First-principles data

amorphous InGaZnO_x (In/Ga/Zn molar ratio 1/1/2), O atom (bonded to 1 In, 1 Ga and 1 Zn; to 1 In, 1 Ga and 2 Zn without the defect; 3.36 Å from the defect) at interstitial H (charge -1; as H on metal; nearest metals Zn at 1.6 Å, Ga at 1.8 Å, Zn at 2.9 Å, Ga at 3.0 Å and Ga at 3.3 Å); r²SCAN (remark: such values missed their lab check; a learned potential made the glass; usually not the lowest form at this charge; includes a lasting rearrangement of the glass); nuclear quadrupole coupling constant C_Q of ¹⁷O: 4.13 MHz; EFG asymmetry parameter η: 0.36